DFT results

Compound	System	Functional	Ni-Br distance at the transition state (a bond that the reaction forms) [Å]	Ni-Br distance at the transition state (a bond that the reaction breaks, shorter of two) [Å]	Ni-Br distance at the transition state (a bond that the reaction breaks, longer of two) [Å]	Lower bound on the transition state's imaginary frequency [cm-1]
Ni(111) bearing 1.2 terrace Br per nm²	etch step *NiBr + *Br → NiBr2(g) (the Ni is an adatom, and takes Br from the terrace), surface area of 0.83 nm² per cell	r2SCAN+rVV10	2.90	2.55	2.55	50